Computed values

protolytic elimination of CH₄ from Pt(CH₃)F(CO)₂ + HF to form PtF₂(CO)₂ in the gas phase by r2SCAN-D4//ωB97X-D3(BJ) (remark: the same calculation in ωB97M-V missed its lab check on transition metals' reaction enthalpies) → ΔrH(298 K) -19.0 kJ/mol